With r²SCAN, we obtain for PdAu2 (I4/mmm) an average atomic basin volume of palladium from Bader analysis of 15.1 Å^3 and an average atomic basin volume of gold from Bader analysis of 17.4 Å^3.